compound  space group  system  functional  remark  substitution energy [eV]
TaWS₂Se₂  P3m1  P-for-S substitution (next to 3 W), 1 in 8  r2SCAN+D3(BJ)  -  1.76
AlB2-type yttrium diboride  -  Zr-for-Y substitution, 1 in 8  LAK  doubtful: it includes the strain energy of another functional's geometry  -1.09
NiRuCuAl  F-43m  Fe-for-Ni substitution, 1 in 8  PET-OMat-S (machine-learned potential)  -  -0.24
InGaPSb  P3m1  Si-for-P substitution (next to 1 Ga and 3 In), 1 in 8  PBE+D3  doubtful: it includes the strain energy of another functional's geometry  1.11
AgAl4  P-6m2  Si substituting for Al (site 3 of 5), 1 in 32  PET-OMat-S (machine-learned potential)  -  0.28
delafossite copper(I) aluminate  R-3m  Mg-for-Al substitution, under +0.8% of biaxial strain in the (0001) plane, 1 in 7  MACE-MPA-0+D3(BJ) (machine-learned potential)  -  1.78
TiSnS₄  P2/m  Nb-for-Sn substitution, 1 in 4  PBE+D3(BJ)  -  -2.01
NbSnS₂Se₂  P3m1  Sb-for-Nb substitution, 1 in 4  MACE-MPA-0 (machine-learned potential)  doubtful: it includes the strain energy of another functional's geometry  2.03
IrRu  R-3m  Fe-for-Ru substitution, 1 in 16  GGA-PBEsol  -  0.06
indium(III) antimonide  Cmcm  Zn-for-In substitution (next to 6 Sb), 1 in 12  WC  doubtful: it includes the strain energy of another functional's geometry  0.70
WSnSe₄  P-6m2  Bi-for-Sn substitution, 1 in 4  MACE-MPA-0 (machine-learned potential)  doubtful: it includes the strain energy of another functional's geometry  0.81
SrCaTi₂O₆  I-42m  Pb-for-Sr substitution, 1 in 4  GGA-PBE  -  4.38